Crystal	Symmetry	Case	Method	Remark	Result
Mo1 O8 V2	No. 35	-1% isotropic strain within the (001) plane	r2SCAN	-	elastic strain energy 2.580 meV atom⁻¹; ⟨σ∥⟩ (tension positive) -3.097 GPa
Ca3 Mg1 O4	No. 65	+1.6% [001] uniaxial strain	rigid-ion Morse (force field)	-	elastic strain energy 1.418 meV atom⁻¹; uniaxial stress σ (positive in tension) 2.222 GPa
Hf2SnSe6	P-3m1	+1.5% biaxial strain in the (0001) plane	LDA	-	elastic strain energy 4.673 meV atom⁻¹; ⟨σ∥⟩ (tension positive) 2.047 GPa
Ga2 N1 P1	No. 156	-1.2% isotropic strain within the (10-10) plane	r2SCAN	-	elastic strain energy 3.371 meV atom⁻¹; ⟨σ∥⟩ (tension positive) -2.951 GPa
Pb2 Se1 Sn2 Te3	No. 160	+0.5% isotropic strain within the (0001) plane	PBEsol0	-	elastic strain energy 0.327 meV atom⁻¹; ⟨σ∥⟩ (tension positive) 0.302 GPa
alpha-SnS	Pnma	+2% uniaxial strain along [001], other dimensions held	r2SCAN	-	elastic strain energy 0.898 meV atom⁻¹; uniaxial stress σ (positive in tension) 0.543 GPa
Al5P3As2	R3m	-1.2% biaxial strain in the (0001) plane	PET-OMat-S (machine-learned potential)	-	elastic strain energy 3.465 meV atom⁻¹; ⟨σ∥⟩ (tension positive) -2.136 GPa
Ga1 N4 Sc2 Y1	No. 65	-1.6% isotropic strain within the (001) plane	PBEsol	-	elastic strain energy 7.779 meV atom⁻¹; ⟨σ∥⟩ (tension positive) -6.610 GPa
Pt1 S1	No. 131	-1.6% isotropic strain within the (110) plane	PBEsol	-	elastic strain energy 4.290 meV atom⁻¹; ⟨σ∥⟩ (tension positive) -2.275 GPa
Bi2 Ge1 O5	No. 36	+3% isotropic strain within the (001) plane	r2SCAN	-	elastic strain energy 13.70 meV atom⁻¹; ⟨σ∥⟩ (tension positive) 4.636 GPa
MgCdSc8Zr2	I4/mmm	+0.8% biaxial strain in the (110) plane	PET-OMat-S (machine-learned potential)	-	elastic strain energy 0.907 meV atom⁻¹; ⟨σ∥⟩ (tension positive) 0.764 GPa
B1 Ga1 In1 P3	No. 156	uniaxial ε_[0001] = -3%, ε⊥ = 0	PBEsol	-	elastic strain energy 12.17 meV atom⁻¹; uniaxial stress σ (positive in tension) -6.973 GPa
As3 Ga2 In2 Sb1	No. 156	+0.8% [1-100] uniaxial strain	r2SCAN	-	elastic strain energy 0.338 meV atom⁻¹; uniaxial stress σ (positive in tension) 0.577 GPa
InVO4	Cmcm	+0.75% biaxial strain in the (100) plane	LDA	-	elastic strain energy 0.505 meV atom⁻¹; ⟨σ∥⟩ (tension positive) 0.813 GPa
Ag1 Cu1 In1 Sc1	No. 216	+2% isotropic strain within the (001) plane	PET-OMat-S (machine-learned potential)	-	elastic strain energy 3.011 meV atom⁻¹; ⟨σ∥⟩ (tension positive) 1.389 GPa
Cs1 I2 Li1	No. 129	uniaxial ε_[001] = +3%, ε⊥ = 0	PET-OMat-S (machine-learned potential)	-	elastic strain energy 2.166 meV atom⁻¹; uniaxial stress σ (positive in tension) 0.491 GPa
Si1 Zr2	No. 140	(001) in-plane biaxial strain of +1.6%, no out-of-plane cell relaxation	PET-OMat-S (machine-learned potential)	-	elastic strain energy 8.967 meV atom⁻¹; ⟨σ∥⟩ (tension positive) 4.537 GPa
1T-HfS2	P-3m1	+1.5% biaxial strain in the (0001) plane	r2SCAN+rVV10	-	elastic strain energy 5.288 meV atom⁻¹; ⟨σ∥⟩ (tension positive) 2.568 GPa
Ac1 O6 Sc1 Te1	No. 149	+2% [0001] uniaxial strain	PBEsol+D3(BJ)	-	elastic strain energy 1.905 meV atom⁻¹; uniaxial stress σ (positive in tension) 2.157 GPa
Ga1 In3 S3 Te1	No. 6	+1% isotropic strain within the (001) plane	LDA	doubtful: it relaxed to a cell whose proportions differ from the given one's by over 8%	elastic strain energy 0.927 meV atom⁻¹; ⟨σ∥⟩ (tension positive) 0.698 GPa
Ba1 Mg5 P4	No. 164	+0.75% [1-100] uniaxial strain	vdW-DF2	-	elastic strain energy 0.071 meV atom⁻¹; uniaxial stress σ (positive in tension) 0.194 GPa
R-Nb2O5	-	-1% [010] uniaxial strain	LDA	-	elastic strain energy 1.035 meV atom⁻¹; uniaxial stress σ (positive in tension) -2.229 GPa
Ag1 Al1 S2	No. 156	-3% isotropic strain within the (0001) plane	r2SCAN	-	elastic strain energy 18.14 meV atom⁻¹; ⟨σ∥⟩ (tension positive) -5.565 GPa
Cd2 Fe3 Si1	No. 166	(0001) in-plane biaxial strain of +2.4%, no out-of-plane cell relaxation	r2SCAN	doubtful	elastic strain energy 12.88 meV atom⁻¹